a-Hf₀.₈Zr₀.₂O₁.₂₂N₀.₅₂/4H-SiC interface by dielectric-dependent PBE0 (remark: a learned potential made the glass) → theoretical gate dielectric bandgap 4.32 eV
amorphous Al2O3 on 4H-SiC by dielectric-dependent PBE0 (remark: a learned potential made the glass) → theoretical gate dielectric bandgap 7.25 eV
a-Al₂Zr₂O₇/GaN interface by dielectric-dependent PBE0 (remark: a learned potential made the glass) → theoretical gate dielectric bandgap 6.33 eV
a-Ta₀.₉Al₀.₁O₂.₄/4H-SiC interface by dielectric-dependent PBE0 (remark: a learned potential made the glass) → theoretical gate dielectric bandgap 5.75 eV
a-Hf₀.₈Al₀.₂O₁.₉/GaN interface by dielectric-dependent PBE0 (remark: a learned potential made the glass) → theoretical gate dielectric bandgap 6.39 eV
a-La₀.₅Ti₀.₅O₁.₀₇N₀.₄₆/4H-SiC interface by dielectric-dependent PBE0 (remark: a learned potential made the glass) → theoretical gate dielectric bandgap 3.82 eV
a-Hf₀.₆La₀.₄O₁.₈/GaN interface by dielectric-dependent PBE0 (remark: a learned potential made the glass) → theoretical gate dielectric bandgap 5.83 eV
a-Ho₀.₇Si₀.₃O₁.₄₁N₀.₁₆/GaN interface by dielectric-dependent PBE0 (remark: a learned potential made the glass; 4f levels left out) → theoretical gate dielectric bandgap 5.59 eV
a-Be₂Ga₂O₅/GaN interface by dielectric-dependent PBE0 (remark: a learned potential made the glass) → theoretical gate dielectric bandgap 5.96 eV
a-Si₀.₇Zr₀.₃O₂/4H-SiC interface by dielectric-dependent PBE0 (remark: a learned potential made the glass) → theoretical gate dielectric bandgap 8.19 eV
a-HfTiO₄/4H-SiC interface by dielectric-dependent PBE0 (remark: a learned potential made the glass) → theoretical gate dielectric bandgap 5.13 eV
amorphous Be0.5Zr0.5O0.91N0.39 on 4H-SiC by dielectric-dependent PBE0 (remark: a learned potential made the glass) → theoretical gate dielectric bandgap 4.27 eV
a-Ti₀.₈Zr₀.₂O₂/GaN interface by dielectric-dependent PBE0 (remark: a learned potential made the glass) → theoretical gate dielectric bandgap 4.78 eV
a-Ti₀.₈Mg₀.₂O₁.₈/GaN interface by dielectric-dependent PBE0 (remark: a learned potential made the glass) → theoretical gate dielectric bandgap 4.95 eV
a-Al₀.₈Sr₀.₂O₁.₄/GaN interface by dielectric-dependent PBE0 (remark: a learned potential made the glass) → theoretical gate dielectric bandgap 6.89 eV
a-Mg₀.₇Sc₀.₃O₁.₁₅/4H-SiC interface by dielectric-dependent PBE0 (remark: a learned potential made the glass) → theoretical gate dielectric bandgap 5.81 eV
amorphous Zr0.6Ba0.4O1.6 on 4H-SiC by dielectric-dependent PBE0 (remark: a learned potential made the glass) → theoretical gate dielectric bandgap 5.76 eV
a-Nd₀.₉Hf₀.₁O₁.₅₅/GaN interface by dielectric-dependent PBE0 (remark: a learned potential made the glass; 4f levels left out) → theoretical gate dielectric bandgap 5.24 eV
a-Er₂Si₂O₇/4H-SiC interface by dielectric-dependent PBE0 (remark: a learned potential made the glass; 4f levels left out) → theoretical gate dielectric bandgap 7.30 eV
a-Al₀.₉Sn₀.₁O₀.₉₄N₀.₄/GaN interface by dielectric-dependent PBE0 (remark: a learned potential made the glass) → theoretical gate dielectric bandgap 4.39 eV
amorphous Nb0.8Er0.2O2.3 on GaN by dielectric-dependent PBE0 (remark: a learned potential made the glass; 4f levels left out) → theoretical gate dielectric bandgap 5.40 eV
a-Al₀.₈Mg₀.₂O₁.₄/GaN interface by dielectric-dependent PBE0 (remark: a learned potential made the glass) → theoretical gate dielectric bandgap 6.98 eV
a-B₀.₉Ba₀.₁O₁.₄₅/GaN interface by dielectric-dependent PBE0 (remark: a learned potential made the glass) → theoretical gate dielectric bandgap 8.99 eV
amorphous La0.6Y0.4O1.5 on 4H-SiC by dielectric-dependent PBE0 (remark: a learned potential made the glass) → theoretical gate dielectric bandgap 5.30 eV